formula, symmetry, case, theory, E_ads(O) from r2SCAN [eV], E_ads(C) from r2SCAN [eV], r2SCAN-calculated ΔΔE_ads(C − O) [eV]
WNiP, P-62m, (11-21) surface, DFT (r2SCAN), -1.46, 1.37, 2.822